DFT results

Crystal	Symmetry	Case	Functional	Remark	Result
WMo7Ir5Pt3	Pm	-1% uniaxial strain along [001]	PBEsol	-	density of states within about 0.4 eV of the Fermi energy 0.584 states/eV per atom; strain energy per atom 2.342 meV per atom; uniaxial stress σ (positive in tension) -4.849 GPa
AlN	F-43m	-2% biaxial strain in the (111) plane	MACE-MPA-0+D3(BJ) (machine-learned potential)	-	lowest zone-center optical phonon frequency (negative if imaginary) 659.1 cm^-1
AlB3N4	P-6m2	-	HSE06	-	calculated VBM–CBM gap 4.34 eV
HFeO2	Pmn21	+6.75% shear strain between [100] and [001]	LDA	-	magnetization M 0.25 μ_B/atom
Sr2Hg4TlIn	R-3m	-2.4% uniaxial strain along [0001]	PBE	-	density of states within about 0.2 eV of the Fermi energy 0.521 states/eV per atom; strain energy per atom 1.504 meV per atom; uniaxial stress σ (positive in tension) -0.829 GPa
CdZn3S4	P3m1	-	mBJ	-	electron effective mass 0.32 m_e
K2Nb4V2O13	C2/m	-	r²SCAN	-	magnetization M 0.00 μ_B/atom
SnSiC2	P63mc	+1.5% shear strain between [1-100] and [0001]	PBE	-	average nearest-neighbour interatomic distance 1.965 angstrom; shortest C–neighbor distance in the first coordination shell 1.872 angstrom; maximum first-shell bond length around carbon 2.213 angstrom
LiBiSe3	R-3c	-	PBEsol	doubtful	unit-cell parameter c 14.03 angstrom
MgAu2P	Cmcm	-	MACE-MPA-0 (machine-learned potential)	doubtful: it relaxed to a cell whose proportions differ from the given one's by over 8%	formation energy from the elements -0.23 eV/atom
Mg2SnGeO6	R3	-1% biaxial strain in the (11-20) plane	PBE	-	calculated VBM–CBM gap 2.44 eV
ZnInAlO4	R3m	-	SevenNet-0 (machine-learned potential)	-	formation energy from the elements -2.07 eV/atom